DFT results

GGA-PBEsol predicts that Ge-site Al (AlGe) in Ge2Mn2Sr in I4/mmm (1 in 10) (remark: doubtful: it relaxed to a cell whose proportions differ from the given one's by over 8%) has a DOS within ~0.4 eV of E_F of 0.614 states/eV per atom, a spin polarization near E_F of -33.20 %, a total magnetic moment per cell of 21.3 μ_B and a highest spin moment of any atom of 2.283 μ_B.

MACE-MPA-0 (machine-learned potential) gives Fe5O8 in C2/m a Hill-averaged shear modulus G_H of 49.26 GPa, a Hill Young's modulus E_H of 133.1 GPa, a Hill-averaged Poisson ratio of 0.351, a speed of sound (longitudinal, polycrystalline) of 6.777 km/s, a transverse acoustic velocity v_T in polycrystalline form of 3.244 km/s and a Debye temperature from elastic constants of 486.7 K.

HSE gives HfTaMn2 in Fm-3m a calculated VBM–CBM gap of 0.00 eV.

vdW-DF3-opt1 gives ordered Hf0.5Ti3.5AlN3 in P3m1 a formation energy from the elements of -1.68 eV/atom.

HSE gives a neutral Ag vacancy defect (VAg) (10-fold site) in Ag8Ga4Sr in C2/m (26-atom cell, from the pure elements) (remark: doubtful: it includes the strain energy of another functional's geometry) a ΔE_f of 0.60 eV.

r²SCAN predicts that the (11-20) face of Cu2Ni3Ru2 in R3m (6.4 Å film) (remark: doubtful) has a vacuum work function of 4.47 eV.

r²SCAN predicts that Nb8Ni3Pt in C2/m has an average nearest-neighbor distance around Pt (CN = 12) of 2.781 Å and an average nearest-neighbor distance around Ni (CN = 12) of 2.766 Å.

HSE predicts that the (010) surface of Ir2Sn3 in C2/c (9.0 Å film) (remark: doubtful: it includes the strain energy of another functional's geometry) has an E_surf of 1.11 J/m^2.